DFT results

Within r²SCAN+rVV10, the (101) surface of Tm2S3 (Pnma) is found to have a surface energy γ of 0.65 J/m^2.

Within r²SCAN+rVV10, ErHSe(11-20) surface (P-6m2, #187) is found to have a surface energy γ of 1.38 J/m^2.

Within DFT (r2SCAN), YCuSb2(2 0 1) surface (P4/nmm, #129) (remark: perhaps lowered by a distortion) is found to have a surface energy γ of 0.83 J/m^2.

Within DFT (r2SCAN), the (11-1) surface of CaLaCrMoO6 (Pc) (remark: may be polar) is found to have a surface energy γ of 1.44 J/m^2.

Within r²SCAN+rVV10, Rb2S2(10-12) surface (P-62m, #189) is found to have a surface energy γ of 0.35 J/m^2.

Within DFT (r2SCAN), CaNiSn3(0 2 1) surface (Cmmm, #65) (NSP calculation) is found to have a surface energy γ of 0.79 J/m^2.

Ta2Be(1 1 2) surface (I4/mcm, #140) was studied in DFT (r2SCAN), where its surface energy γ equals 3.03 J/m^2.

Within DFT (r2SCAN), the (221) surface of Rb3BiO3 (P213) (remark: may be polar) is found to have a surface energy γ of 0.33 J/m^2.

RbCuBr2(1 5 0) surface (Cmcm, #63) was studied in r²SCAN+rVV10, where its surface energy γ equals 0.23 J/m^2.

chalcopyrite AgInS2(1 0 2) surface (I-42d, #122) was studied in r²SCAN+rVV10, where its surface energy γ equals 0.61 J/m^2.

The (0 0 1) face of natroxalate (Na2C2O4) was studied in r²SCAN+rVV10, where its surface energy γ equals 0.41 J/m^2.

Within DFT (r2SCAN), SrLu2O4(1 3 1) surface (Cmcm, #63) is found to have a surface energy γ of 1.19 J/m^2.

Within DFT (r2SCAN), Hf4WN4(3 1 0) surface (I4/m, #87) is found to have a surface energy γ of 1.83 J/m^2.

perovskite CdTiO3(1 1 2) surface (Pnma, #62) was studied in DFT (r2SCAN), where its surface energy γ equals 1.12 J/m^2.

Within DFT (r2SCAN), Sc4NiRh(3 1 2) surface (I422, #97) is found to have a surface energy γ of 1.38 J/m^2.

TlScMo2O8(0001) surface (P-3m1, #164) was studied in r²SCAN+rVV10, where its surface energy γ equals 0.31 J/m^2.

Within DFT (r2SCAN), the (21-30) surface of ScInO3 (P63cm) is found to have a surface energy γ of 0.99 J/m^2.

Within DFT (r2SCAN), NaRh6As4(11-21) surface (P-6m2, #187) is found to have a surface energy γ of 1.37 J/m^2.

Within r²SCAN+rVV10, Rh7Ir2(2-1-12) surface (P-31m, #162) is found to have a surface energy γ of 3.01 J/m^2.

Within DFT (r2SCAN), NiRh3(20-21) surface (P6_3/mmc, #194) is found to have a surface energy γ of 2.28 J/m^2.

The (210) surface of ZrAuIn (F-43m) was studied in DFT (r2SCAN), where its surface energy γ equals 1.76 J/m^2.

NbVCr(0 1 1) surface (Imma, #74) was studied in DFT (r2SCAN), where its surface energy γ equals 2.96 J/m^2.

Within DFT (r2SCAN), the (110) surface of Ta2Au (P42/mnm) is found to have a surface energy γ of 2.35 J/m^2.

TaB(0 4 1) surface (Cmcm, #63) was studied in DFT (r2SCAN), where its surface energy γ equals 3.65 J/m^2.